First-principles data

transition-state theory on ωB97M-V//PBE0-D3(BJ) run on gas-phase reaction B(NEt2)3 → BH(NEt2)2 + EtN=CHMe (remark: not checked against measurements) finished: common logarithm of the unimolecular rate coefficient in the high-pressure limit (s⁻¹), 200 °C = -16.8, common logarithm of the unimolecular rate coefficient in the high-pressure limit (s⁻¹), 300 °C = -11.3, common logarithm of the unimolecular rate coefficient in the high-pressure limit (s⁻¹), 400 °C = -7.5
transition-state theory on ωB97M(2)//PBE0-D3(BJ) run on the gas-phase reaction PH2(iBu) → PH + isobutane (remark: not checked against measurements; the program warned about an electronic state; the products need a change of spin) finished: common logarithm of the unimolecular rate coefficient in the high-pressure limit (s⁻¹), 200 °C = -15.0, common logarithm of the unimolecular rate coefficient in the high-pressure limit (s⁻¹), 300 °C = -10.0, common logarithm of the unimolecular rate coefficient in the high-pressure limit (s⁻¹), 400 °C = -6.5